First-principles data

According to scalar-relativistic CCSD(T), a neutral Ne atom interacting with a neutral Te atom in vacuum (head-on approach along the lowest potential curve found, at the stated c.m. energy) (remark: not checked against measurements) has a r_min(E = 1000 eV) of 0.503 Å and a r_min(E = 3000 eV) of 0.3334 Å.

According to scalar-relativistic r2SCAN, a neutral F atom interacting with a neutral Cd atom in vacuum (head-on approach along the lowest potential curve found, at the stated c.m. energy) (remark: not checked against measurements) has a r_min(E = 1 eV) of 1.545 Å, a r_min(E = 3 eV) of 1.480 Å, a r_min(E = 10 eV) of 1.343 Å, a r_min(E = 30 eV) of 1.161 Å, a r_min(E = 100 eV) of 0.912 Å and a r_min(E = 300 eV) of 0.687 Å.

At the scalar-relativistic PBE0 level, a neutral In atom interacting with a neutral Ba atom in vacuum (head-on approach along the lowest potential curve found, at the stated c.m. energy) (remark: not checked against measurements) shows a r_min(E = 1000 eV) of 0.738 Å and a r_min(E = 3000 eV) of 0.532 Å.

At the scalar-relativistic PBE0 level, a neutral Mg atom interacting with a neutral Mo atom in vacuum (head-on approach along the lowest potential curve found, at the stated c.m. energy) (remark: not checked against measurements) shows a r_min(E = 1 eV) of 2.213 Å, a r_min(E = 3 eV) of 1.974 Å, a r_min(E = 10 eV) of 1.605 Å, a r_min(E = 30 eV) of 1.292 Å, a r_min(E = 100 eV) of 0.992 Å and a r_min(E = 300 eV) of 0.723 Å.

According to scalar-relativistic ωB97M-V, a neutral As atom interacting with a neutral La atom in vacuum (head-on approach along the lowest potential curve found, at the stated c.m. energy) (remark: not checked against measurements) has a r_min(E = 1 eV) of 1.941 Å, a r_min(E = 3 eV) of 1.868 Å, a r_min(E = 10 eV) of 1.707 Å, a r_min(E = 30 eV) of 1.489 Å, a r_min(E = 100 eV) of 1.193 Å and a r_min(E = 300 eV) of 0.921 Å.

According to scalar-relativistic r2SCAN, a neutral Ge atom interacting with a neutral Ir atom in vacuum (head-on approach along the lowest potential curve found, at the stated c.m. energy) (remark: not checked against measurements) has a r_min(E = 300 eV) of 0.900 Å, a r_min(E = 1000 eV) of 0.670 Å and a r_min(E = 3000 eV) of 0.4964 Å.

According to scalar-relativistic MP2, a neutral Si atom interacting with a neutral Ba atom in vacuum (head-on approach along the lowest potential curve found, at the stated c.m. energy) (remark: not checked against measurements) has a r_min(E = 1 eV) of 2.101 Å, a r_min(E = 3 eV) of 1.944 Å, a r_min(E = 10 eV) of 1.700 Å, a r_min(E = 30 eV) of 1.439 Å, a r_min(E = 100 eV) of 1.124 Å and a r_min(E = 300 eV) of 0.820 Å.

According to scalar-relativistic PBE0, an isolated pair of neutral Zn and Ga atoms (lowest electronic state found, head-on collision, by centre-of-mass energy) (remark: not checked against measurements) has a r_min(E = 1 eV) of 1.994 Å, a r_min(E = 3 eV) of 1.794 Å, a r_min(E = 10 eV) of 1.523 Å, a r_min(E = 30 eV) of 1.261 Å, a r_min(E = 100 eV) of 1.004 Å and a r_min(E = 300 eV) of 0.787 Å.

At the scalar-relativistic CCSD(T) level, a neutral Pt atom interacting with a neutral Hg atom in vacuum (head-on approach along the lowest potential curve found, at the stated c.m. energy) (remark: not checked against measurements) shows a r_min(E = 300 eV) of 1.043 Å.

At the scalar-relativistic r2SCAN level, a neutral P atom interacting with a neutral Rh atom in vacuum (head-on approach along the lowest potential curve found, at the stated c.m. energy) (remark: not checked against measurements) shows a r_min(E = 1 eV) of 1.591 Å, a r_min(E = 3 eV) of 1.532 Å, a r_min(E = 10 eV) of 1.404 Å, a r_min(E = 30 eV) of 1.226 Å, a r_min(E = 100 eV) of 0.996 Å and a r_min(E = 300 eV) of 0.777 Å.

At the scalar-relativistic r2SCAN level, a neutral Cl atom interacting with a neutral Cu atom in vacuum (head-on approach along the lowest potential curve found, at the stated c.m. energy) (remark: not checked against measurements) shows a r_min(E = 1 eV) of 1.521 Å, a r_min(E = 3 eV) of 1.462 Å, a r_min(E = 10 eV) of 1.329 Å, a r_min(E = 30 eV) of 1.140 Å, a r_min(E = 100 eV) of 0.893 Å and a r_min(E = 300 eV) of 0.691 Å.

At the scalar-relativistic Hartree-Fock level, an isolated pair of neutral Ir and Pb atoms (lowest electronic state found, head-on collision, by centre-of-mass energy) (remark: not checked against measurements; lacks spin-orbit coupling, which matters here) shows a r_min(E = 1 eV) of 2.200 Å, a r_min(E = 3 eV) of 2.062 Å, a r_min(E = 10 eV) of 1.849 Å, a r_min(E = 30 eV) of 1.603 Å and a r_min(E = 100 eV) of 1.315 Å.

According to scalar-relativistic MP2, a neutral O atom interacting with a neutral Ti atom in vacuum (head-on approach along the lowest potential curve found, at the stated c.m. energy) (remark: not checked against measurements) has a r_min(E = 1000 eV) of 0.3619 Å and a r_min(E = 3000 eV) of 0.2231 Å.

At the scalar-relativistic PBE0 level, a neutral Co atom interacting with a neutral Hg atom in vacuum (head-on approach along the lowest potential curve found, at the stated c.m. energy) (remark: not checked against measurements) shows a r_min(E = 1000 eV) of 0.658 Å and a r_min(E = 3000 eV) of 0.4811 Å.

At the scalar-relativistic MP2 level, a neutral Al atom interacting with a neutral Zn atom in vacuum (head-on approach along the lowest potential curve found, at the stated c.m. energy) (remark: not checked against measurements) shows a r_min(E = 1 eV) of 1.990 Å, a r_min(E = 3 eV) of 1.774 Å, a r_min(E = 10 eV) of 1.466 Å, a r_min(E = 30 eV) of 1.165 Å, a r_min(E = 100 eV) of 0.890 Å and a r_min(E = 300 eV) of 0.680 Å.

According to scalar-relativistic r2SCAN, a neutral Ti atom interacting with a neutral Tc atom in vacuum (head-on approach along the lowest potential curve found, at the stated c.m. energy) (remark: not checked against measurements) has a r_min(E = 300 eV) of 0.797 Å, a r_min(E = 1000 eV) of 0.583 Å and a r_min(E = 3000 eV) of 0.4017 Å.

According to scalar-relativistic r2SCAN, an isolated pair of neutral B and Ti atoms (lowest electronic state found, head-on collision, by centre-of-mass energy) (remark: not checked against measurements; r2SCAN's free Ti atom has a configuration that isn't the lowest in CCSD(T)) has a r_min(E = 1 eV) of 1.374 Å, a r_min(E = 3 eV) of 1.278 Å, a r_min(E = 10 eV) of 1.103 Å, a r_min(E = 30 eV) of 0.912 Å and a r_min(E = 100 eV) of 0.699 Å.

According to scalar-relativistic Hartree-Fock, a neutral La atom interacting with a neutral Ta atom in vacuum (head-on approach along the lowest potential curve found, at the stated c.m. energy) (remark: not checked against measurements) has a r_min(E = 1000 eV) of 0.757 Å and a r_min(E = 3000 eV) of 0.558 Å.

At the scalar-relativistic LDA level, a neutral Ti atom interacting with a neutral Pd atom in vacuum (head-on approach along the lowest potential curve found, at the stated c.m. energy) (remark: not checked against measurements) shows a r_min(E = 1 eV) of 1.590 Å, a r_min(E = 3 eV) of 1.535 Å, a r_min(E = 10 eV) of 1.414 Å, a r_min(E = 30 eV) of 1.246 Å, a r_min(E = 100 eV) of 1.017 Å and a r_min(E = 300 eV) of 0.803 Å.

At the scalar-relativistic PBE0 level, a neutral H atom interacting with a neutral Fe atom in vacuum (head-on approach along the lowest potential curve found, at the stated c.m. energy) (remark: not checked against measurements) shows a r_min(E = 1000 eV) of 0.1525 Å and a r_min(E = 3000 eV) of 0.0750 Å.

At the scalar-relativistic CCSD(T) level, a neutral Ru atom interacting with a neutral Ba atom in vacuum (head-on approach along the lowest potential curve found, at the stated c.m. energy) (remark: not checked against measurements) shows a r_min(E = 1 eV) of 1.847 Å, a r_min(E = 3 eV) of 1.776 Å, a r_min(E = 10 eV) of 1.636 Å, a r_min(E = 30 eV) of 1.451 Å, a r_min(E = 100 eV) of 1.209 Å and a r_min(E = 300 eV) of 0.976 Å.

According to scalar-relativistic ωB97M-V, an isolated pair of neutral N and Y atoms (lowest electronic state found, head-on collision, by centre-of-mass energy) (remark: not checked against measurements) has a r_min(E = 1000 eV) of 0.4137 Å and a r_min(E = 3000 eV) of 0.266 Å.

According to scalar-relativistic PBE0, an isolated pair of neutral Si and P atoms (lowest electronic state found, head-on collision, by centre-of-mass energy) (remark: not checked against measurements) has a r_min(E = 1000 eV) of 0.4053 Å and a r_min(E = 3000 eV) of 0.2447 Å.

According to scalar-relativistic Hartree-Fock, a neutral Sb atom interacting with a neutral Tl atom in vacuum (head-on approach along the lowest potential curve found, at the stated c.m. energy) (remark: not checked against measurements) has a r_min(E = 300 eV) of 1.044 Å, a r_min(E = 1000 eV) of 0.779 Å and a r_min(E = 3000 eV) of 0.572 Å.

According to scalar-relativistic MP2, a neutral H atom interacting with a neutral Si atom in vacuum (head-on approach along the lowest potential curve found, at the stated c.m. energy) (remark: not checked against measurements) has a r_min(E = 1000 eV) of 0.1094 Å.

According to scalar-relativistic r2SCAN, a neutral Fe atom interacting with a neutral Ag atom in vacuum (head-on approach along the lowest potential curve found, at the stated c.m. energy) (remark: not checked against measurements) has a r_min(E = 1000 eV) of 0.605 Å and a r_min(E = 3000 eV) of 0.4299 Å.

At the scalar-relativistic Hartree-Fock level, a neutral As atom interacting with a neutral Rb atom in vacuum (head-on approach along the lowest potential curve found, at the stated c.m. energy) (remark: not checked against measurements) shows a r_min(E = 1000 eV) of 0.616 Å and a r_min(E = 3000 eV) of 0.431 Å.

At the scalar-relativistic MP2 level, a neutral Sr atom interacting with a neutral Tl atom in vacuum (head-on approach along the lowest potential curve found, at the stated c.m. energy) (remark: not checked against measurements) shows a r_min(E = 300 eV) of 0.981 Å, a r_min(E = 1000 eV) of 0.729 Å and a r_min(E = 3000 eV) of 0.529 Å.

At the scalar-relativistic MP2 level, a neutral Ag atom interacting with a neutral Bi atom in vacuum (head-on approach along the lowest potential curve found, at the stated c.m. energy) (remark: not checked against measurements; lacks spin-orbit coupling, which matters here) shows a r_min(E = 1 eV) of 2.074 Å, a r_min(E = 3 eV) of 1.964 Å, a r_min(E = 10 eV) of 1.771 Å, a r_min(E = 30 eV) of 1.548 Å and a r_min(E = 100 eV) of 1.280 Å.

According to scalar-relativistic Hartree-Fock, a neutral Ni atom interacting with a neutral Re atom in vacuum (head-on approach along the lowest potential curve found, at the stated c.m. energy) (remark: not checked against measurements) has a r_min(E = 300 eV) of 0.857 Å, a r_min(E = 1000 eV) of 0.648 Å and a r_min(E = 3000 eV) of 0.4734 Å.

At the scalar-relativistic CCSD(T) level, a neutral Fe atom interacting with a neutral Ni atom in vacuum (head-on approach along the lowest potential curve found, at the stated c.m. energy) (remark: not checked against measurements; less sure, as one determinant describes the pair poorly) shows a r_min(E = 1 eV) of 1.678 Å, a r_min(E = 3 eV) of 1.554 Å and a r_min(E = 1000 eV) of 0.521 Å.

At the scalar-relativistic r2SCAN level, a neutral Pd atom interacting with a neutral Xe atom in vacuum (head-on approach along the lowest potential curve found, at the stated c.m. energy) (remark: not checked against measurements) shows a r_min(E = 1 eV) of 2.077 Å, a r_min(E = 3 eV) of 1.942 Å, a r_min(E = 10 eV) of 1.730 Å, a r_min(E = 30 eV) of 1.497 Å, a r_min(E = 100 eV) of 1.227 Å and a r_min(E = 300 eV) of 0.985 Å.